DFT results

1. Mo(C6H6)2* dissociation to Mo(C6H6)* + C6H6* on C6H6-precovered Mo(110) (1.1 C6H6 nm⁻²), 1.75 nm² cell: harmonic transition-state theory on rev-vdW-DF2 (remark: this method missed its lab check on clean surfaces' barriers; the barrier may be too high, as the path starts above the reactants' lowest state; a lower path, on which other bonds change too, may exist; the path may rise further; any barrier to entering the layer is left out; only an estimate, as no saddle converged; may be too fast, as any rise to the separated fragments isn't counted) log10 of the unblocked reaction probability per gas-surface encounter at 300 °C (no blocking by the layer) -1.4
2. the reaction Ru(EtCp)(dmpd)* → Ru(dmpd)* + (EtCp)* on Ru(0001) precovered with 7.5 O per nm², 1.59 nm² cell, dmpd: 2,4-dimethylpentadienyl: harmonic transition-state theory on optB88-vdW//rev-vdW-DF2 (remark: the same calculation in rev-vdW-DF2 missed its lab check on clean surfaces' barriers; any barrier to entering the layer is left out; DFT didn't follow the whole path; may be too fast, as any rise to the separated fragments isn't counted) log10 of the unblocked reaction probability per gas-surface encounter at 300 °C (no blocking by the layer) -2.9